First-principles data

MgGe₄Se₂ (R-3m) was studied in r2SCAN+rVV10, where its shear modulus equals 39 GPa and its Young's modulus of elasticity equals 98 GPa. YN (P6₃/mmc) was studied in r²SCAN, where its total magnetic moment per atom equals 0.00 Bohr magnetons per atom.